We ran PBEsol+U on trigonal Cs2UI6 (P-3m1) and found that its average volume per atom is 45.2 Å³ per atom. We ran DFT-PBEsol on La4AsS7 (P-4m2) and found that its average volume per atom is 22.0 Å³ per atom. When tetragonal Cu4S3 (I41/amd) is calculated with DFT-r2SCAN, the average volume per atom is 19.1 Å³ per atom. We ran DFT-HSE06 on monoclinic Nb10W (C2/m) and found that its average volume per atom is 17.6 Å³ per atom.